First-principles data

AlGa2As3 (space group I-4m2, tetragonal) / MPB, on r2SCAN with the gap of HSE06 / minimum center-to-center spacing of two waveguides at a wavelength of 1550 nm 1132 nm